orthorhombic LaPtGa₂ [Cmcm, orthorhombic], (001) face, 8.6 Å film | r2SCAN+SOC | work function: 3.9 eV
hexagonal BaAuO₂ [P6₃/mmc, hexagonal], (112̄0) face, 6.3 Å film | DFT-HSE06 | work function: 4.7 eV
monoclinic Pd₄Cu₃In₂ [C2/m, monoclinic], (010) face, 4.0 Å film | optB88-vdW | work function: 4.7 eV
orthorhombic La₂PtPd₂ [Immm, orthorhombic], (001) face, 8.0 Å film | rev-vdW-DF2 | work function: 2.6 eV
Ti₂Nb₃Ru₅, (100) surface slab, about 13 Å thick ({211} on the underlying cubic axes), with Al for the outermost Ru | DFT-r2SCAN | work function: 4.4 eV
hexagonal MgLaCu [P6̄2m, hexagonal], (101̄0) face, 13.2 Å film | DFT-HSE06 | work function: 2.9 eV
Au2Zn3 [P-3m1], (0001) surface, 10.6 Å film | GAM (remark: doubtful) | work function: 4.1 eV
hexagonal Pt₂SnBi [P6̄m2, hexagonal], (112̄0) face, 4.2 Å film | r2SCAN+SOC (remark: doubtful) | work function: 4.2 eV
ScTiCu4Al2 [I41/amd], (110) surface, 6.4 Å film | DFT-PBEsol | work function: 4.1 eV
orthorhombic V₂RhPt₃ [Pmm2, orthorhombic], (110) face, 8.7 Å film | DFT-PBEsol | work function: 5.1 eV
monoclinic cobalt phosphosulfide [P2₁/c, monoclinic], (010) face, 13.4 Å film | DFT (LDA) | work function: 5.0 eV
tetragonal Ti₂Rh₃ [I4/mmm, tetragonal], (001) face, 14.9 Å film | rev-vdW-DF2 | work function: 4.6 eV